Computed values

When CH3 adsorbed on Ru(0001) precovered with 2.9 tmm per nm² (1.02 nm² cell, tmm: trimethylenemethane) is calculated with rev-vdW-DF2, the total net Bader charge summed over the adsorbate atoms is -0.32 e, the ΔΦ_ads is 0.00 eV and the highest harmonic vibrational frequency of the adsorbate is 2844 cm^-1.
We ran rev-vdW-DF2 on CH2CH2OH(ads) on PhEt/Mo(110) (PhEt coverage 1.7 nm⁻²) (1.75 nm² cell, PhEt: ethylbenzene) (remark: the search may have missed a lower arrangement of the layer) and found that its total net Bader charge summed over the adsorbate atoms is -0.55 e, its ΔΦ_ads is -0.19 eV and its highest harmonic vibrational frequency of the adsorbate is 3551 cm^-1.
When atomic H adsorbed on Al/Sc-terminated Al3Sc(111) precovered with 2.5 (MeCp) per nm² (lateral cell area: 2.03 nm²) is calculated with rev-vdW-DF2 (remark: the surface itself rearranges; may include a further rebuilding of the surface), the total net Bader charge summed over the adsorbate atoms is -0.85 e, the ΔΦ_ads is 0.00 eV and the highest harmonic vibrational frequency of the adsorbate is 1087 cm^-1.
When surface-bound CH2C(CH2)NCHCHN on aluminum-terminated NiAl(100) is calculated with rev-vdW-DF2, the total net Bader charge summed over the adsorbate atoms is -3.22 e, the ΔΦ upon adsorption (1 adsorbate per 1.0 nm²) is -0.31 eV and the highest harmonic vibrational frequency of the adsorbate is 3070 cm^-1.
When Rh(C2H4)2(acac) on Rh(111) with 5.1 C2H5 nm⁻² preadsorbed (1.57 nm² cell, acac: acetylacetonate) is calculated with rev-vdW-DF2, the total net Bader charge summed over the adsorbate atoms is 0.03 e, the ΔΦ_ads is -0.01 eV and the highest harmonic vibrational frequency of the adsorbate is 3109 cm^-1.
We ran rev-vdW-DF2 on CH3OH on PF3-precovered Ir(111) (2.9 PF3/nm²) (lateral cell area: 1.03 nm²) and found that its total net Bader charge summed over the adsorbate atoms is 0.11 e, its ΔΦ_ads is -0.54 eV and its highest harmonic vibrational frequency of the adsorbate is 3542 cm^-1.